{"compound": "monoclinic hafnium dioxide", "system": "point defect B_{i}, charge +2, spin 1/2, about C1 symmetry, nucleus: O with 4 Hf at 2.08 to 2.27 Å, 2.43 Å from the atom with the most spin", "method": "hybrid DFT (HSE06)", "remark": "this charge is never the stable one", "oxygen-17 hyperfine interaction tensor eigenvalue closest to zero [MHz]": -27.8, "intermediate-magnitude principal value of the ¹⁷O hyperfine tensor [MHz]": -27.8, "¹⁷O principal hyperfine coupling constant (largest in magnitude) [MHz]": -50.2, "core-polarisation term of the isotropic ¹⁷O HFCC [MHz]": 5.30}
{"compound": "bixbyite indium sesquioxide", "system": "Zn_{In}-H_{i} associate, charge +1, spin 1/2, on the In site with 6 O at a mean 2.19 Å, about C1 symmetry, nucleus: O with 4 In at 2.14 to 2.29 Å, 2.66 Å from the atom with the most spin", "method": "hybrid DFT (HSE06)", "oxygen-17 hyperfine interaction tensor eigenvalue closest to zero [MHz]": 3.28, "intermediate-magnitude principal value of the ¹⁷O hyperfine tensor [MHz]": 3.70, "¹⁷O principal hyperfine coupling constant (largest in magnitude) [MHz]": -44.3, "core-polarisation term of the isotropic ¹⁷O HFCC [MHz]": 13.7}
{"compound": "β-gallia", "space_group": "C2/m, no. 12", "system": "C_{O}-H_{i} associate, charge 0, spin 1/2, on the O site with 3 Ga at a mean 1.91 Å, about Cs symmetry, nucleus: O with 4 Ga at 1.87 to 2.09 Å, 2.87 Å from the atom with the most spin, mean of 2 alike", "method": "hybrid DFT (HSE06)", "remark": "this charge is never the stable one", "oxygen-17 hyperfine interaction tensor eigenvalue closest to zero [MHz]": -3.87, "intermediate-magnitude principal value of the ¹⁷O hyperfine tensor [MHz]": -3.90, "¹⁷O principal hyperfine coupling constant (largest in magnitude) [MHz]": -18.6, "core-polarisation term of the isotropic ¹⁷O HFCC [MHz]": 3.87}
{"compound": "sapphire (aluminium oxide)", "system": "C_{Al}-O_{i} associate, charge +2, spin 1/2, about C1 symmetry, nucleus: O with 1 O at 1.40 Å and 3 Al at 1.93 to 2.09 Å, 3.22 Å from the atom with the most spin", "method": "hybrid DFT (HSE06)", "oxygen-17 hyperfine interaction tensor eigenvalue closest to zero [MHz]": 1.24, "intermediate-magnitude principal value of the ¹⁷O hyperfine tensor [MHz]": 5.03, "¹⁷O principal hyperfine coupling constant (largest in magnitude) [MHz]": -18.1, "core-polarisation term of the isotropic ¹⁷O HFCC [MHz]": 3.98}
{"compound": "alpha-quartz silicon dioxide", "space_group": "P3_221, no. 154", "system": "Zr_{Si}-V_{Si} associate, charge -1, spin 1/2, about C1 symmetry, nucleus: O with 2 Si at 1.61 to 1.62 Å, 2.72 Å from the atom with the most spin", "method": "hybrid DFT (HSE06)", "oxygen-17 hyperfine interaction tensor eigenvalue closest to zero [MHz]": -2.87, "intermediate-magnitude principal value of the ¹⁷O hyperfine tensor [MHz]": -2.90, "¹⁷O principal hyperfine coupling constant (largest in magnitude) [MHz]": -8.46, "core-polarisation term of the isotropic ¹⁷O HFCC [MHz]": 1.16}
{"compound": "ordered Hf0.5Zr0.5O2", "space_group": "Pc, no. 7", "system": "point defect Ge_{Hf}, polar orthorhombic phase, Hf and Zr in alternate (001) planes, charge +1, spin 1/2, about C1 symmetry, nucleus: O with 1 Ge at 1.89 Å, 1 Zr at 2.39 Å and 1 Hf at 2.60 Å, with the most spin", "method": "hybrid DFT (HSE06)", "oxygen-17 hyperfine interaction tensor eigenvalue closest to zero [MHz]": 62.7, "intermediate-magnitude principal value of the ¹⁷O hyperfine tensor [MHz]": 64.5, "¹⁷O principal hyperfine coupling constant (largest in magnitude) [MHz]": -263, "core-polarisation term of the isotropic ¹⁷O HFCC [MHz]": 94.2}
{"compound": "indium gallium zinc oxide", "space_group": "P2/m, no. 10", "system": "point defect V_{Zn}, Ga and Zn ordered in rows, charge -1, spin 1/2, about Cs symmetry, nucleus: O with 3 In at 2.20 to 2.21 Å, with the most spin", "method": "hybrid DFT (HSE06)", "remark": "this charge is never the stable one", "oxygen-17 hyperfine interaction tensor eigenvalue closest to zero [MHz]": 71.4, "intermediate-magnitude principal value of the ¹⁷O hyperfine tensor [MHz]": 71.7, "¹⁷O principal hyperfine coupling constant (largest in magnitude) [MHz]": -298, "core-polarisation term of the isotropic ¹⁷O HFCC [MHz]": 107}
{"compound": "zincite (zinc(II) oxide)", "system": "V_{Zn}-H_{i} associate, charge 0, spin 1/2, about C1 symmetry, nucleus: O with 4 Zn at 1.95 to 1.99 Å, 3.02 Å from the atom with the most spin", "method": "hybrid DFT (HSE06)", "oxygen-17 hyperfine interaction tensor eigenvalue closest to zero [MHz]": 2.20, "intermediate-magnitude principal value of the ¹⁷O hyperfine tensor [MHz]": 2.25, "¹⁷O principal hyperfine coupling constant (largest in magnitude) [MHz]": -16.9, "core-polarisation term of the isotropic ¹⁷O HFCC [MHz]": 5.35}